| Crystal | Symmetry | Functional | Result |
|---|---|---|---|
| ordered PdSi$_{0.75}$Ge$_{0.25}$ | R3 | GGA-PBE | density 8.077 g/cm³; mean distance to the nearest neighbour 2.571 Å; lattice constant a 6.877 Å; lattice constant c 8.774 Å; mean distance from Si to its 13 nearest neighbours 2.823 Å; mean distance from Ge to its 13 nearest neighbours 2.851 Å |
| CGe$_3$Si$_2$Sn$_2$ | Fmm2 | GGA-PBE | density 4.987 g/cm³; mean distance to the nearest neighbour 2.222 Å; lattice constant a 7.842 Å; lattice constant b 7.982 Å; lattice constant c 11.14 Å; mean distance from Ge to its 4 nearest neighbours 2.548 Å |
| AlGaMg$_2$O$_8$Sc$_2$ | Pm | GGA-PBEsol | density 3.917 g/cm³; mean distance to the nearest neighbour 1.944 Å; lattice constant a 5.666 Å; lattice constant b 3.270 Å; lattice constant c 8.525 Å; β of the conventional cell 102.8 ° |
| ordered Si$_{0.75}$Ge$_{0.25}$O$_2$ | C2 | GGA-PBEsol | density 2.682 g/cm³; mean distance to the nearest neighbour 1.632 Å; lattice constant a 7.102 Å; lattice constant b 7.097 Å; lattice constant c 6.998 Å; β of the conventional cell 90.27 ° |
| ordered HgSe$_{0.75}$S$_{0.25}$ | P$\bar{4}$3m | LDA | density 8.141 g/cm³; mean distance to the nearest neighbour 2.575 Å; lattice constant a 6.023 Å; mean distance from Se to its 4 nearest neighbours 2.631 Å; mean distance from S to its 4 nearest neighbours 2.542 Å |
| MgO$_5$SiZn$_2$ | P4/nmm | GGA-PBE | density 4.449 g/cm³; mean distance to the nearest neighbour 1.821 Å; lattice constant a 6.527 Å; lattice constant c 4.611 Å; mean distance from Zn to its 5 nearest neighbours 2.178 Å; mean distance from Mg to its 5 nearest neighbours 2.039 Å |
| AgAsNa$_2$ | Cmcm | GGA-PBE | density 4.052 g/cm³; mean distance to the nearest neighbour 2.803 Å; lattice constant a 8.890 Å; lattice constant b 7.390 Å; lattice constant c 5.708 Å; mean distance from As to its 2 nearest neighbours 2.560 Å |
| Al$_2$AsGa$_2$P$_3$ | Pm | GGA-PBEsol | density 3.589 g/cm³; mean distance to the nearest neighbour 2.371 Å; lattice constant a 5.502 Å; lattice constant b 3.897 Å; lattice constant c 7.795 Å; β of the conventional cell 90.03 ° |